Task: estimate the rev-vdW-DF2 with HSE06 band edges result for Sr replacing Al in YAl₃N₄ (#8) (alloy with ordered site occupancy, 2a crystallographic site with 4 adjacent nitrogen atoms, 1.96 Å away on average, μi set to the energy per atom of each pure element) (remark: a lower state may be missing; not converged with the cell's size; not checked against measurements).
Answer: formation energy (EF = Eg/2) 2.08 eV and thermodynamically stable charge state at EF = E_VBM + Eg/2 -1 e

Task: estimate the rev-vdW-DF2 with HSE06 band edges result for As replacing O in cubic indium(III) oxide (using elemental reference phases for the atomic chemical potentials) (remark: an unsure finite-size correction; not checked against measurements).
Answer: formation energy (EF = Eg/2) 2.96 eV and thermodynamically stable charge state at EF = E_VBM + Eg/2 5 e

Q: What does rev-vdW-DF2 with HSE06 band edges give for Si on Ba's site in rhombohedral BaTiO3 (R3m) (with the pure elements as reservoirs) (remark: not checked against measurements)?
A: The formation energy (EF = Eg/2) is 3.02 eV and the thermodynamically stable charge state at EF = E_VBM + Eg/2 is 2 e.

Task: estimate the r2SCAN with HSE06 band edges result for Zn replacing Pb in orthorhombic PZO (4-fold oxygen-coordinated 4g site, mean bond distance 2.50 Å, atomic chemical potentials fixed at their elemental reference values) (remark: not checked against measurements).
Answer: formation energy (EF = Eg/2) 0.50 eV and thermodynamically stable charge state at EF = E_VBM + Eg/2 0.00 e

Task: estimate the rev-vdW-DF2 with HSE06 band edges result for Ca on Mo's site in 3R-MoS2 (R3m) (with the pure elements as reservoirs) (remark: not checked against measurements).
Answer: formation energy (EF = Eg/2) 2.40 eV and thermodynamically stable charge state at EF = E_VBM + Eg/2 -2 e

Task: estimate the rev-vdW-DF2 with HSE06 band edges result for Al replacing La in hexagonal lanthana (#164) (using elemental reference phases for the atomic chemical potentials) (remark: not checked against measurements).
Answer: formation energy (EF = Eg/2) 1.99 eV and thermodynamically stable charge state at EF = E_VBM + Eg/2 0.00 e

Q: What does r2SCAN with HSE06 band edges give for W on In's site in InAl3As4 (P-43m) (an ordered alloy, in the growth that favours it most, with chemical potentials relative to the elements of 0 eV for W and -0.62 eV for In) (remark: not checked against measurements)?
A: The formation energy (EF = Eg/2) is 2.82 eV.

Q: What does r2SCAN+rVV10 with HSE06 band edges give for Er replacing Mg in Mg₃CdTe₄ (#215) (ordered structure, atoms exchanged with the bulk elements) (remark: the guest's 4f shell is frozen; not checked against measurements)?
A: The formation energy (EF = Eg/2) is -0.57 eV and the thermodynamically stable charge state at EF = E_VBM + Eg/2 is 1 e.

Task: estimate the r2SCAN+rVV10 with HSE06 band edges result for C replacing S in Ge₄SeS₃ (#2) (ordered alloy, 2i site, 3 Ge neighbors at 2.43 Å on average, most favorable growth conditions for the defect, Δμ_C = 0 eV, Δμ_S = -0.6 eV relative to the elements) (remark: not checked against measurements).
Answer: formation energy (EF = Eg/2) 2.64 eV

Q: What does r2SCAN with HSE06 band edges give for interstitial Pd in alpha-quartz GeO2 (P3121) (with the pure elements as reservoirs) (remark: a lower state may be missing; not checked against measurements)?
A: The formation energy (EF = Eg/2) is 1.74 eV and the thermodynamically stable charge state at EF = E_VBM + Eg/2 is 1 e.

Task: estimate the r2SCAN with HSE06 band edges result for Ru in an interstitial position in MgZnO₂ (#26) (ordered structure, atoms exchanged with the bulk elements) (remark: a lower state may be missing; an unsure finite-size correction; not checked against measurements).
Answer: formation energy (EF = Eg/2) 4.14 eV and thermodynamically stable charge state at EF = E_VBM + Eg/2 2 e

Q: What does rev-vdW-DF2 with HSE06 band edges give for Ba replacing Ga in Ga₃AlP₄ (#215) (ordered structure, atoms exchanged with the bulk elements) (remark: not converged with the cell's size; not checked against measurements)?
A: The formation energy (EF = Eg/2) is 2.16 eV and the thermodynamically stable charge state at EF = E_VBM + Eg/2 is -1 e.

Task: estimate the rev-vdW-DF2 with HSE06 band edges result for Cu replacing Si in zircon-type ZrSiO₄ (using elemental reference phases for the atomic chemical potentials) (remark: not checked against measurements).
Answer: formation energy (EF = Eg/2) 8.41 eV and thermodynamically stable charge state at EF = E_VBM + Eg/2 -2 e

Task: estimate the r2SCAN+rVV10 with HSE06 band edges result for W on Pb's site in galena (PbS) (Fm-3m) (with the pure elements as reservoirs) (remark: not checked against measurements).
Answer: formation energy (EF = Eg/2) 1.92 eV and thermodynamically stable charge state at EF = E_VBM + Eg/2 3 e

Task: estimate the hybrid DFT (HSE06) result for Cr in an interstitial position in 2H-molybdenum ditelluride (#194) (using elemental reference phases for the atomic chemical potentials) (remark: a lower state may be missing; a hybrid suits this metal reservoir poorly; not checked against measurements).
Answer: formation energy (EF = Eg/2) 1.59 eV, thermodynamically stable charge state at EF = E_VBM + Eg/2 0.00 e, defect formation energy ΔHD,q (q = +2, EF = EV) 0.52 eV, defect formation energy ΔHD,q (q = 0, EF = EV) 1.59 eV and defect formation energy ΔHD,q (q = -1, EF = EV) 2.42 eV

Task: estimate the rev-vdW-DF2 with HSE06 band edges result for Ce replacing Hf in HZO (#4) (ordered structure, atoms exchanged with the bulk elements) (remark: not checked against measurements).
Answer: formation energy (EF = Eg/2) 0.87 eV and thermodynamically stable charge state at EF = E_VBM + Eg/2 0.00 e